Compound; Case; Theory; Remark; Result
Ir(111) slab with a p(2×2) array of O adatoms in threefold fcc positions (¼ monolayer); "N atom (in C5H4N; bonded to 2 C, and to Ir of the surface) of reacted pyridine (split into C5H4N (on Ir and O) and H (on Ir)), 0.98 nm⁻² coverage"; PBEsol ΔSCF on r²SCAN+rVV10 geometries; "its lab check passed, but had no case like this; other products may be lower"; BE(N 1s) relative to the Fermi edge with single-line experimental calibration 399.00 eV
NH₂- and NH-covered beta-phase Si₃N₄(0001) (6.0 and 6.0 per nm², respectively); "surface N atom (bonded to H and Si, and to Ge of the adsorbate; accepting an H bond from N; 0.1 Å below the adsorbate-free surface's top heavy atom) beside intact adsorbed GeCl4, 0.67 nm⁻² coverage"; PBEsol ΔSCF on r²SCAN+rVV10 geometries; "its lab check passed, but had no case like this; a bond of the surface opens"; "N 1s XPS binding energy referred to the vacuum level of the surface before adsorption and calibrated to a single measured peak 401.40 eV; ΔEB(N 1s) relative to the substrate line 0.85 eV"
a-SiO₂ with F coverage of 4.1 nm⁻²; N atom (bonded to 2 C, and to Si of the surface) of intact adsorbed pyridine, 0.69 nm⁻² coverage; r²SCAN ΔSCF on r²SCAN+rVV10 geometries; "its lab check passed, but had no case like this; one small patch, and a learned potential made the glass; the surface is metastable, as it has a lower form"; N 1s XPS binding energy referred to the vacuum level of the surface before adsorption and calibrated to a single measured peak 406.20 eV
p(2×2) asymmetric-dimer reconstruction of clean Si(100); "N atom (bonded to 2 C and Sn; N-C 1.45 Å, N-Sn 2.04 Å) of intact adsorbed Sn(NMe2)4, 0.85 nm⁻² coverage"; PBEsol ΔSCF on r²SCAN+rVV10 geometries; "its lab check passed, but had no case like this; at best metastable, as a reacted form is lower"; N 1s XPS binding energy referred to the vacuum level of the surface before adsorption and calibrated to a single measured peak 403.34 eV
bare, unpassivated (110) RuAl; "N atom (in C11H22HfN3; bonded to 2 C and Hf; one of 2 alike) of reacted HfCp(NMe2)3 (split into C11H22HfN3 (on Al and Ru) and H (on Ru)), 1.00 nm⁻² coverage"; r²SCAN ΔSCF on r²SCAN+rVV10 geometries; "its lab check passed, but had no case like this; other products may be lower; the hole is probably overscreened in this small cell"; BE(N 1s) relative to the Fermi edge with single-line experimental calibration 397.82 eV
a-InGaZnO₄ (6.9 OH/nm²); "N atom (in C11H24N3Zr; bonded to H, 2 C and Zr; donating an H bond to O) of reacted ZrCp(NMe2)3 (turned into C11H24N3Zr (with H from the slab, on Ga and O)), 0.86 nm⁻² coverage"; HSE06 ΔSCF on r²SCAN+rVV10 geometries; "its lab check passed, but had no case like this; one small patch, and a learned potential made the glass; the surface is metastable, as it has a lower form; other products may be lower"; N 1s XPS binding energy referred to the vacuum level of the surface before adsorption and calibrated to a single measured peak 404.72 eV
bare, unpassivated (101̄0) AlN; "N atom (in C4H12NSi; bonded to 2 C and Si, and to Al of the surface) of reacted SiMe3(NMe2) (split into C4H12NSi (on Al and N) and CH3 (on Al)), 1.08 nm⁻² coverage"; r²SCAN ΔSCF on r²SCAN+rVV10 geometries; "its lab check passed, but had no case like this; other products may be lower"; "N 1s XPS binding energy referred to the vacuum level of the surface before adsorption and calibrated to a single measured peak 404.77 eV; ΔEB(N 1s) relative to the substrate line 3.66 eV; initial-state component of the N 1s binding energy shift with respect to the substrate line 2.97 eV; final-state relaxation term in BE(N 1s) − BE(substrate N 1s) 0.69 eV"
clean monoclinic HfO₂(1̄11) surface; "N atom (in C6H16NSi; bonded to 2 C and Si) of reacted SiH3(NiPr2) (split into C6H16NSi (on O) and H (on Hf)), 0.76 nm⁻² coverage"; r²SCAN ΔSCF on r²SCAN+rVV10 geometries; "its lab check passed, but had no case like this; other products may be lower"; N 1s XPS binding energy referred to the vacuum level of the surface before adsorption and calibrated to a single measured peak 403.60 eV
(111)-oriented TiN with O on every N site of the next growth layer and H attached to one of every three such O atoms; "N atom (in H5N2, which has no bond to the surface; bonded to 3 H and N; donating 2 H bonds to O) of reacted N2H4 (turned into H5N2 (with H from the slab, with no bond to the surface)), 1.08 nm⁻² coverage"; RPBE ΔSCF on r²SCAN+rVV10 geometries; "its lab check passed, but had no case like this; an idealized termination; other products may be lower; a charge-transfer final state, so the main line may lie higher"; "BE(N 1s) relative to the Fermi edge with single-line experimental calibration 402.84 eV; ΔEB(N 1s) relative to the substrate line 5.62 eV"
(101̄0) surface of GaN with one NH₂ group bound to each outermost gallium atom and one hydrogen atom to each outermost nitrogen atom; "surface N atom (bonded to H and Ga, and to Mo of the adsorbate; 0.1 Å above the adsorbate-free surface's top heavy atom) beside the adsorbed product of the step N-H* + MoO2Cl2 → N-MoO2Cl* + HCl, 1.01 nm⁻² coverage"; r²SCAN ΔSCF on r²SCAN+rVV10 geometries; "its lab check passed, but had no case like this; the product may have lower forms"; "N 1s XPS binding energy referred to the vacuum level of the surface before adsorption and calibrated to a single measured peak 401.53 eV; ΔEB(N 1s) relative to the substrate line 0.46 eV; initial-state component of the N 1s binding energy shift with respect to the substrate line -0.01 eV; final-state relaxation term in BE(N 1s) − BE(substrate N 1s) 0.47 eV"